compound  symmetry  system  method  remark  result
intermetallic Ru2In3Pb  Pmma, orthorhombic  -  rev-vdW-DF2  -  electronic density of states near the Fermi level (within about 0.4 eV) 0.592 states/eV per atom
intermetallic Hf2MoGa2  P4/mbm, tetragonal  -  PET-OMAD-S (machine-learned potential)  -  enthalpy of formation -0.43 eV atom⁻¹
ordered CuScSe1.75S0.25  Imm2, orthorhombic  -  DFT-HSE06  -  computed minimum direct energy gap 2.443 eV
Ta2Ru3CrN6  C2/m  -  DFT-PBEsol  -  V/N 9.7 Å^3/atom
Hg4ZnS4Se  R3m  -  Stillinger-Weber (force field)  -  lowest Γ-point phonon frequency excluding acoustic modes (imaginary reported as negative) 32.43 cm^-1
InS2Sb3Te4  Pm, monoclinic  +1% biaxial strain in the (001) plane  r2SCAN+D3(BJ)  -  V/N 30.1 Å^3/atom
lead zinc oxide (PbZn2O3)  Immm, orthorhombic  -  BLYP  doubtful: it includes the strain energy of another functional's geometry  enthalpy of formation -1.17 eV atom⁻¹
niobium selenide (Nb5Se4)  I4/m, tetragonal  +2% biaxial strain in the (110) plane  DFT-PBEsol  -  electronic density of states near the Fermi level (within about 0.2 eV) 0.556 states/eV per atom; E(ε) − E(0) 10.20 meV per atom; average in-plane stress (σxx + σyy)/2 (tensile > 0) 4.310 GPa